DFT results

Q: What does r²SCAN, of the electrons alone, at long wavelengths give for beta-plumbous oxide?
A: The birefringence is 0.173 and the refractive index is 2.493.
Experiment gives it a size of the birefringence of 0.2 (massicot, at 671 nm, greatest minus least index, Li light) and a refractive index of 2.51 (massicot, at 589 nm).

Task: estimate the r²SCAN+rVV10 result for AgTe$_3$I (Pmna).
Answer: density 6.01 g/cm³, energy above competing phases 2 meV/atom and cohesive energy 2.54 eV/atom

Q: What does DFT-PBE give for NaCaPt$_2$P$_2$ (Imm2)?
A: The density is 7.25 g/cm³, the energy above competing phases is -14 meV/atom, the cohesive energy is 4.35 eV/atom and the states at Fermi level is 0.49 per eV per atom.

Task: estimate the DFT-r2SCAN result for Na$_2$RhGaH$_6$ (Fm$\bar{3}$m).
Answer: volume 9.8 Å³/atom